Relaxed structures from a DFT study of a single Ru adatom at an A step (with a square microfacet), with Si in every third site of its edge, of Ru(0001)

They can include metastable forms and reference structures, such as a clean host or a free molecule. Learned potentials proposed many of the starting structures, and made any amorphous part.

A clean slab (Ru107Si, net moment 0.4 μB), relaxed in r2SCAN+rVV10 with the first 54 atoms held:
108
Lattice="8.0898 0 0 0 19.1606 0 0 0 24.5" pbc="T T F"
Ru 0 9.274 2
Ru 2.697 9.274 2
Ru 5.393 9.274 2
Ru 1.348 0.453 2.173
Ru 4.045 0.453 2.173
Ru 6.742 0.453 2.173
Ru 1.348 11.552 2.518
Ru 4.045 11.552 2.518
Ru 6.742 11.552 2.518
Ru 0 2.73 2.691
Ru 2.697 2.73 2.691
Ru 5.393 2.73 2.691
Ru 0 13.829 3.037
Ru 2.697 13.829 3.037
Ru 5.393 13.829 3.037
Ru 1.348 5.007 3.21
Ru 4.045 5.007 3.21
Ru 6.742 5.007 3.21
Ru 1.348 16.106 3.555
Ru 4.045 16.106 3.555
Ru 6.742 16.106 3.555
Ru 0 7.284 3.728
Ru 2.697 7.284 3.728
Ru 5.393 7.284 3.728
Ru 0 18.383 4.073
Ru 2.697 18.383 4.073
Ru 5.393 18.383 4.073
Ru 1.348 9.561 4.246
Ru 4.045 9.561 4.246
Ru 6.742 9.561 4.246
Ru 1.348 1.499 4.592
Ru 4.045 1.499 4.592
Ru 6.742 1.499 4.592
Ru 0 11.838 4.765
Ru 2.697 11.838 4.765
Ru 5.393 11.838 4.765
Ru 0 3.776 5.11
Ru 2.697 3.776 5.11
Ru 5.393 3.776 5.11
Ru 1.348 14.116 5.283
Ru 4.045 14.116 5.283
Ru 6.742 14.116 5.283
Ru 1.348 6.053 5.629
Ru 4.045 6.053 5.629
Ru 6.742 6.053 5.629
Ru 0 16.393 5.801
Ru 2.697 16.393 5.801
Ru 5.393 16.393 5.801
Ru 0 8.33 6.147
Ru 2.697 8.33 6.147
Ru 5.393 8.33 6.147
Ru 1.348 18.67 6.32
Ru 4.045 18.67 6.32
Ru 6.742 18.67 6.32
Ru 1.349 10.618 6.661
Ru 4.045 10.619 6.661
Ru 6.741 10.617 6.663
Ru 5.401 1.807 6.828
Ru 8.083 1.808 6.828
Ru 2.697 1.803 6.857
Ru 0 12.896 7.179
Ru 2.697 12.893 7.181
Ru 5.394 12.896 7.178
Ru 1.345 4.066 7.365
Ru 4.048 4.066 7.365
Ru 6.742 4.068 7.352
Ru 1.347 15.17 7.711
Ru 4.046 15.17 7.711
Ru 6.742 15.171 7.711
Ru 0.004 6.345 7.882
Ru 2.697 6.338 7.882
Ru 5.389 6.345 7.881
Ru -0.001 17.438 8.213
Ru 2.696 17.437 8.206
Ru 5.394 17.438 8.213
Ru 1.347 8.615 8.389
Ru 4.046 8.615 8.388
Ru 6.742 8.612 8.387
Ru 1.342 0.56 8.694
Ru 4.052 0.56 8.694
Ru 6.741 0.578 8.747
Ru 0.004 10.936 8.941
Ru 2.697 10.927 8.934
Ru 5.389 10.936 8.941
Ru 5.4 2.886 9.244
Ru 8.083 2.887 9.244
Ru 2.697 2.87 9.279
Ru 1.344 13.187 9.363
Ru 4.05 13.188 9.363
Ru 6.741 13.167 9.363
Ru 1.345 5.118 9.709
Ru 4.048 5.117 9.71
Ru 6.741 5.112 9.703
Ru 0.011 15.466 9.871
Ru 2.697 15.452 9.883
Ru 5.382 15.465 9.871
Ru 0.002 7.432 10.21
Ru 2.697 7.431 10.213
Ru 5.392 7.433 10.21
Ru 1.314 17.692 10.383
Ru 4.079 17.692 10.383
Ru 6.741 17.814 10.401
Ru 1.35 9.588 10.687
Ru 4.045 9.588 10.687
Ru 6.741 9.59 10.687
Si 2.697 0.656 10.768
Ru 0.025 0.775 10.869
Ru 5.367 0.774 10.869

A clean slab (Ru107Si), relaxed in PBEsol with the first 54 atoms held:
108
Lattice="8.0733 0 0 0 19.1215 0 0 0 24.45" pbc="T T F"
Ru 0 9.256 1.996
Ru 2.691 9.256 1.996
Ru 5.382 9.256 1.996
Ru 1.345 0.452 2.168
Ru 4.037 0.452 2.168
Ru 6.728 0.452 2.168
Ru 1.345 11.528 2.513
Ru 4.037 11.528 2.513
Ru 6.728 11.528 2.513
Ru 0 2.725 2.686
Ru 2.691 2.725 2.686
Ru 5.382 2.725 2.686
Ru 0 13.8 3.03
Ru 2.691 13.8 3.03
Ru 5.382 13.8 3.03
Ru 1.345 4.997 3.203
Ru 4.037 4.997 3.203
Ru 6.728 4.997 3.203
Ru 1.345 16.073 3.548
Ru 4.037 16.073 3.548
Ru 6.728 16.073 3.548
Ru 0 7.269 3.72
Ru 2.691 7.269 3.72
Ru 5.382 7.269 3.72
Ru 0 18.345 4.065
Ru 2.691 18.345 4.065
Ru 5.382 18.345 4.065
Ru 1.345 9.542 4.238
Ru 4.037 9.542 4.238
Ru 6.728 9.542 4.238
Ru 1.345 1.496 4.582
Ru 4.037 1.496 4.582
Ru 6.728 1.496 4.582
Ru 0 11.814 4.755
Ru 2.691 11.814 4.755
Ru 5.382 11.814 4.755
Ru 0 3.769 5.1
Ru 2.691 3.769 5.1
Ru 5.382 3.769 5.1
Ru 1.345 14.087 5.272
Ru 4.037 14.087 5.272
Ru 6.728 14.087 5.272
Ru 1.345 6.041 5.617
Ru 4.037 6.041 5.617
Ru 6.728 6.041 5.617
Ru 0 16.359 5.79
Ru 2.691 16.359 5.79
Ru 5.382 16.359 5.79
Ru 0 8.313 6.135
Ru 2.691 8.313 6.135
Ru 5.382 8.313 6.135
Ru 1.345 18.632 6.307
Ru 4.037 18.632 6.307
Ru 6.728 18.632 6.307
Ru 1.345 10.596 6.648
Ru 4.037 10.596 6.648
Ru 6.728 10.596 6.649
Ru 2.691 1.796 6.845
Ru 5.389 1.803 6.815
Ru 8.066 1.803 6.815
Ru 0 12.869 7.166
Ru 2.691 12.866 7.169
Ru 5.382 12.869 7.166
Ru 6.728 4.058 7.34
Ru 1.342 4.057 7.351
Ru 4.04 4.057 7.351
Ru 1.345 15.137 7.695
Ru 4.037 15.137 7.695
Ru 6.728 15.138 7.696
Ru 0.003 6.329 7.866
Ru 2.691 6.324 7.869
Ru 5.379 6.329 7.866
Ru 0 17.401 8.196
Ru 2.691 17.401 8.191
Ru 5.382 17.401 8.196
Ru 1.345 8.596 8.373
Ru 4.037 8.596 8.373
Ru 6.728 8.595 8.372
Ru 1.338 0.558 8.678
Ru 4.044 0.558 8.678
Ru 6.728 0.574 8.723
Ru 0.003 10.912 8.924
Ru 2.691 10.902 8.916
Ru 5.379 10.912 8.924
Ru 5.388 2.875 9.232
Ru 8.067 2.875 9.232
Ru 2.691 2.861 9.26
Ru 6.728 13.144 9.349
Ru 1.341 13.163 9.349
Ru 4.041 13.163 9.349
Ru 1.343 5.107 9.693
Ru 4.039 5.107 9.693
Ru 6.728 5.102 9.687
Ru 0.011 15.433 9.853
Ru 2.691 15.42 9.865
Ru 5.371 15.433 9.853
Ru 0.002 7.411 10.191
Ru 2.691 7.409 10.195
Ru 5.38 7.411 10.191
Ru 1.31 17.656 10.364
Ru 4.072 17.656 10.364
Ru 6.728 17.769 10.378
Ru 1.346 9.564 10.666
Ru 4.036 9.564 10.666
Ru 6.728 9.565 10.666
Si 2.691 0.659 10.752
Ru 0.012 0.768 10.842
Ru 5.37 0.768 10.842

A clean slab (Ru107Si), relaxed in RPBE with the first 54 atoms held:
108
Lattice="8.2032 0 0 0 19.4292 0 0 0 24.8435" pbc="T T F"
Ru 0 9.405 2.028
Ru 2.734 9.405 2.028
Ru 5.469 9.405 2.028
Ru 1.367 0.46 2.203
Ru 4.102 0.46 2.203
Ru 6.836 0.46 2.203
Ru 1.367 11.714 2.554
Ru 4.102 11.714 2.554
Ru 6.836 11.714 2.554
Ru 0 2.769 2.729
Ru 2.734 2.769 2.729
Ru 5.469 2.769 2.729
Ru 0 14.023 3.079
Ru 2.734 14.023 3.079
Ru 5.469 14.023 3.079
Ru 1.367 5.077 3.255
Ru 4.102 5.077 3.255
Ru 6.836 5.077 3.255
Ru 1.367 16.331 3.605
Ru 4.102 16.331 3.605
Ru 6.836 16.331 3.605
Ru 0 7.386 3.78
Ru 2.734 7.386 3.78
Ru 5.469 7.386 3.78
Ru 0 18.64 4.131
Ru 2.734 18.64 4.131
Ru 5.469 18.64 4.131
Ru 1.367 9.695 4.306
Ru 4.102 9.695 4.306
Ru 6.836 9.695 4.306
Ru 1.367 1.52 4.656
Ru 4.102 1.52 4.656
Ru 6.836 1.52 4.656
Ru 0 12.005 4.832
Ru 2.734 12.005 4.832
Ru 5.469 12.005 4.832
Ru 0 3.829 5.182
Ru 2.734 3.829 5.182
Ru 5.469 3.829 5.182
Ru 1.367 14.313 5.357
Ru 4.102 14.313 5.357
Ru 6.836 14.313 5.357
Ru 1.367 6.138 5.707
Ru 4.102 6.138 5.707
Ru 6.836 6.138 5.707
Ru 0 16.622 5.883
Ru 2.734 16.622 5.883
Ru 5.469 16.622 5.883
Ru 0 8.447 6.233
Ru 2.734 8.447 6.233
Ru 5.469 8.447 6.233
Ru 1.367 18.931 6.408
Ru 4.102 18.931 6.408
Ru 6.836 18.931 6.408
Ru 1.367 10.767 6.752
Ru 4.102 10.767 6.752
Ru 6.836 10.767 6.753
Ru 5.476 1.832 6.922
Ru 8.196 1.832 6.922
Ru 2.734 1.825 6.954
Ru 0 13.076 7.279
Ru 2.734 13.073 7.282
Ru 5.469 13.076 7.279
Ru 1.364 4.123 7.467
Ru 4.104 4.123 7.467
Ru 6.836 4.125 7.455
Ru 1.366 15.383 7.819
Ru 4.102 15.383 7.819
Ru 6.836 15.383 7.819
Ru 0.003 6.432 7.992
Ru 2.734 6.426 7.994
Ru 5.465 6.432 7.992
Ru -0.001 17.681 8.327
Ru 2.734 17.681 8.32
Ru 5.47 17.681 8.327
Ru 1.366 8.735 8.507
Ru 4.103 8.735 8.507
Ru 6.836 8.733 8.505
Ru 1.358 0.568 8.816
Ru 4.111 0.568 8.816
Ru 6.836 0.588 8.871
Ru 0.004 11.088 9.065
Ru 2.734 11.077 9.055
Ru 5.465 11.088 9.065
Ru 2.734 2.91 9.404
Ru 5.476 2.924 9.368
Ru 8.196 2.924 9.368
Ru 1.362 13.375 9.49
Ru 4.107 13.375 9.49
Ru 6.836 13.354 9.49
Ru 1.364 5.19 9.842
Ru 4.104 5.19 9.842
Ru 6.836 5.184 9.835
Ru 0.013 15.681 10.006
Ru 2.734 15.67 10.019
Ru 5.456 15.681 10.006
Ru 0.002 7.535 10.351
Ru 2.734 7.533 10.355
Ru 5.467 7.535 10.351
Ru 1.33 17.941 10.525
Ru 4.139 17.941 10.525
Ru 6.836 18.064 10.543
Ru 1.367 9.719 10.836
Ru 4.102 9.719 10.836
Ru 6.836 9.72 10.836
Si 2.734 0.66 10.908
Ru 0.023 0.776 11.022
Ru 5.445 0.776 11.022
